{"formula": "one Ir atom on free-standing single-layer trigonal-prismatic (1H) MoS2 with one top-face S vacancy, at 4% biaxial tensile strain", "xc": "HSE06+rVV10 on r²SCAN+rVV10 geometries", "remark": "the same calculation in r2SCAN+rVV10 missed its lab check", "binding energy at the most stable site, relative to the free atom (positive = bound) [eV]": 5.90, "ΔE_TS for atom permeation, referenced to the gas-phase atom [eV]": -4.23, "energy of the lowest-energy site referenced to the adatom on the pristine sheet [eV]": -2.62, "energy change from an adatom on the pristine sheet to the transition state for crossing the sheet [eV]": -0.96}
{"formula": "H_i in a-In-Ga-Zn-O (In:Ga:Zn = 1:2:1)", "case": "realization no. 6 of the 171-atom cell, electron chemical potential at the CBM, atomic reference ½H2", "xc": "HSE06 (relaxed in HSE06)", "remark": "a learned potential made the glass; not checked against measurements; includes a lasting rearrangement of the glass", "formation energy at the energetically preferred site for a hydroxyl beside a pair of trapped electrons, net charge -1 [eV]": 0.03}
{"formula": "third transition state in the aqueous cleavage of the Ge-O bond of Ge(OH)3-OSi(OH)3 (a cluster model of SiGe's oxide) by water", "case": "3 further explicit waters, in pure water, associative path; at this point: H transfer", "xc": "ωB97M-V/SMD//B3LYP-D4", "WBI of the Ge–O bond to the leaving group": 0.40, "IAO-derived charge of the germanium center [e]": 1.73, "IAO partial charge of the leaving oxygen atom [e]": -0.92}
{"formula": "isolated neutral P–Tc atom pair", "case": "state: lowest found, energy reference: free atoms", "xc": "scalar-relativistic LDA", "remark": "not checked against measurements", "pair interaction energy at an interatomic distance of 0.5 Å [eV]": 1195.8, "pair interaction energy at an interatomic distance of 0.6 Å [eV]": 683.1, "pair interaction energy at an interatomic distance of 0.7 Å [eV]": 416.4, "pair interaction energy at an interatomic distance of 0.8 Å [eV]": 261.1, "pair interaction energy at an interatomic distance of 0.9 Å [eV]": 162.8, "pair interaction energy at an interatomic distance of 1 Å [eV]": 99.08}
{"formula": "two CsCl-type RhAl(110) crystals separated by 7 atomic planes of rock-salt TaN(111) with N termination", "case": "films in order from the bottom, supercell of 8/12/8 surface cells, strained ≤ 2.9% to match, close-packed rows of each film at 7° then 7° to those of the film below", "xc": "PBEsol + Landauer transport", "remark": "the same calculation in r2SCAN missed its lab check on sharp joins of pure metals; an idealized interface; a layer is distorted or partly rebuilt", "specific resistance (resistance × area) [fΩ m²]": 13.4, "mean electron reflectance [%]": 84.4, "conductance per area from the Landauer formula [×10¹⁵ S/m²]": 0.06322}
{"formula": "amorphous Si2N2O functionalized with NH2 at 1.7/nm², OH at 3.4/nm² and NH at 3.4/nm²", "case": "reaction O-H* + MoCl5 → O-MoCl4* + HCl at a full inhibitor layer of (dimethylamino)trimethylsilane (bound by SiMe3(NMe2) + H* → SiC3H9* + C2H7N; 2.5 per nm²), at a gas pressure of 10 Pa, in a 1.18 nm² simulation cell", "xc": "transition-state theory on r²SCAN+rVV10", "remark": "not checked against measurements; its edge-sharing tetrahedra may be unusually reactive; one patch of a glass that a learned potential made; the slab has a lower form; with estimated vibrations", "log₁₀ of the Arrhenius prefactor for the surface reaction starting from the adsorbed state, in s⁻¹, at 400 °C": 12.4, "base-10 logarithm of the unimolecular rate constant from the adsorbed state in s⁻¹ at 400 °C": -4.8}
{"formula": "the reaction WCl6(g) + 5 SiH2I2(g) → WSi2(s) + 3 SiCl2(g) + 10 HI(g)", "xc": "ωB97M(2) with measured sublimation enthalpies and rev-vdW-DF2's formation energy of the solid", "remark": "the same calculation in ωB97M-V missed its lab check", "reaction enthalpy ΔH at T = 298 K [eV]": 5.35}
{"formula": "reduced-density amorphous InGaZnO4 (ρ = 5.24 g cm⁻³)", "case": "O atom (bonded to 2 In, 1 Ga and 1 Zn; 2.92 Å from the defect) at an O vacancy holding two H (charge 0; as two H on metals; the missing O was bonded to 2 Ga and 1 Zn; nearest metals Ga at 1.9 Å, Zn at 2.1 Å, Ga at 2.2 Å, In at 3.4 Å and Ga at 3.7 Å)", "xc": "DFT-r2SCAN", "remark": "not checked against measurements; a learned potential made the glass; with the core hole its sign may differ", "initial-state O 1s core-level binding energy shift relative to the O average in the defect-free film [eV]": 0.53, "ΔE_B(O 1s, initial state) with respect to the same site in the defect-free cell [eV]": -0.06}
{"formula": "third intermediate in the aqueous cleavage of the B-N bond of B(NH2)(OH)-NHB(NH2)2 (a cluster model of boron nitride) by HF2⁻", "case": "3 further explicit waters, etchant at 1 mol/L, associative path; at this point: adduct", "xc": "ωB97M-V/SMD//B3LYP-D4", "WBI of the B–N bond to the leaving group": 0.58, "IAO-derived charge of the boron center [e]": 0.90, "IAO partial charge of the leaving nitrogen atom [e]": -0.73, "WBI(B–F, new bond)": 0.69}
{"formula": "solid Al2(C5H10N)2H4 (C5H10N has SMILES C1CC[N-]CC1)", "case": "molecular solid, space group: P21/c, formula units per primitive cell: 2", "xc": "rev-vdW-DF2", "remark": "this method missed its lab check on differences between like compounds; melting and decomposition are ignored; this method overstates metal-organics' vapor pressures, on average over tenfold; a very soft mode may overstate the entropy and pressure; this functional's sublimation energies depend on the pseudopotentials", "log10 of the vapor pressure in Pa at 25 °C": -2.2, "log10 of the vapor pressure in Pa at 75 °C": 0.4, "log10 of the vapor pressure in Pa at 125 °C": 2.4, "log10 of the vapor pressure in Pa at 175 °C": 3.9, "sublimation point at 1 Torr [K]": 391}
{"formula": "amorphous Ta2O5 film surface with an areal OH density of 4.7/nm²", "case": "reaction O-H* + Ru(EtCp)2 → O-Ru(EtCp)* + EtCpH (Ru(EtCp)2 = bis(ethylcyclopentadienyl)ruthenium) at a full inhibitor layer of bis(dimethylamino)dimethylsilane (bound by SiMe2(NMe2)2 + H* → SiC4H12N* + C2H7N; 3.1 per nm²), at a gas pressure of 10 Pa, in a 1.27 nm² simulation cell", "xc": "transition-state theory on optB88-vdW//r²SCAN+rVV10", "remark": "not checked against measurements; from a constrained structure, not a true saddle; one patch of a glass that a learned potential made; the slab has a lower form; with estimated vibrations", "base-10 logarithm of the unimolecular rate constant from the adsorbed state in s⁻¹ at 250 °C": -49.3}
{"formula": "(101)-oriented α-cristobalite SiO2 with a single-silanol surface concentration of 4.9 × 10¹⁴ cm⁻²", "case": "C atom (in C3H9AlNO; bonded to 3 H and C; one of 2 alike) of the adsorbed product of the step O-AlMe(OiPr)* + NH3 → O-Al(NH2)(OiPr)* + CH4 (earlier: AlMe2(OiPr) monomer binds at O-H and loses Me as CH4), at a coverage of 0.61/nm²", "xc": "r²SCAN ΔSCF on r²SCAN+rVV10 geometries", "remark": "its lab check passed, but had no case like this; the product may have lower forms", "C 1s BE (vs. E_vac of the adsorbate-free surface, one-point calibration to experiment) [eV]": 290.06}